DFT results

Li2CaMo6Se8 (space group P1), (-131) surface by r2SCAN -> surface formation energy 0.5 J/m2
CsSc4Fe2Te2 (space group P4/mmm) by r2SCAN -> calculated density 4.64 g/cc, formation energy ΔE_cp relative to the most competing phases 67 meV atom⁻¹, E_coh 4.07 eV atom⁻¹, density of states at the Fermi level 0.40 per eV per atom
O8 Sn1 Te3 (space group Ia-3) by HSE06 -> calculated band gap 4.7 eV
Li3NbS4 (space group P-43m) by r2SCAN -> formation energy -1.3 eV atom⁻¹